Calculated properties

1. Sc2ZrGa (space group Cmcm): r2SCAN largest atomic magnetic moment 0.61 Bohr magnetons, saturation magnetisation μ_0M_s 0.29 T, absolute spin polarisation at the Fermi level 13 %, FM stabilisation energy against the most favourable competing order 16.3 meV per magnetic atom
2. Hf16Zr7Ge8MoO64 (space group P-42m): r2SCAN (remark: the magnetic order is undecided) largest atomic magnetic moment 1.21 Bohr magnetons, saturation magnetisation μ_0M_s 0.02 T
3. Ru2Ir3B3 (space group P63/mmc): r2SCAN (remark: the magnetic order is undecided) largest atomic magnetic moment 0.46 Bohr magnetons, saturation magnetisation μ_0M_s 0.00 T, absolute spin polarisation at the Fermi level 0.00 %, FM stabilisation energy against the most favourable competing order -1 meV per magnetic atom
4. Ca13Pb2Ti15Tc2O48 (space group P1): r2SCAN largest atomic magnetic moment 2.18 Bohr magnetons, saturation magnetisation μ_0M_s 0.08 T
5. Eu3GaO (space group P21/m): r2SCAN largest atomic magnetic moment 6.79 Bohr magnetons, saturation magnetisation μ_0M_s 0.00 T, absolute spin polarisation at the Fermi level 0.00 %, FM stabilisation energy against the most favourable competing order -10 meV per magnetic atom
6. FeCoB (space group Ima2): r2SCAN largest atomic magnetic moment 2.51 Bohr magnetons, saturation magnetisation μ_0M_s 1.63 T, absolute spin polarisation at the Fermi level 60 %, FM stabilisation energy against the most favourable competing order 141 meV per magnetic atom
7. PbCu6MnW8O32 (space group C2): r2SCAN+U (remark: the magnetic order is undecided) largest atomic magnetic moment 4.15 Bohr magnetons, saturation magnetisation μ_0M_s 0.00 T, FM stabilisation energy against the most favourable competing order -4.7 meV per magnetic atom
8. V3Pt4 (space group I4/mmm): r2SCAN largest atomic magnetic moment 1.08 Bohr magnetons, saturation magnetisation μ_0M_s 0.00 T, absolute spin polarisation at the Fermi level 0.00 %, FM stabilisation energy against the most favourable competing order -41 meV per magnetic atom
9. CdGa35N36 (space group P3m1): r2SCAN (remark: the magnetic order is undecided) largest atomic magnetic moment 0.15 Bohr magnetons, saturation magnetisation μ_0M_s 0.01 T, absolute spin polarisation at the Fermi level 69 %
10. Ti3Al (space group I4/mmm): r2SCAN largest atomic magnetic moment 0.59 Bohr magnetons, saturation magnetisation μ_0M_s 0.00 T, absolute spin polarisation at the Fermi level 0.00 %
11. GdYFe2O6 (space group Pmc21): HSE06 (remark: the magnetic order is undecided) largest atomic magnetic moment 6.86 Bohr magnetons, saturation magnetisation μ_0M_s 0.00 T, FM stabilisation energy against the most favourable competing order -132 meV per magnetic atom
12. CuNiMn2S4 (space group I-42m): r2SCAN largest atomic magnetic moment 3.97 Bohr magnetons, saturation magnetisation μ_0M_s 0.54 T, FM stabilisation energy against the most favourable competing order 78 meV per magnetic atom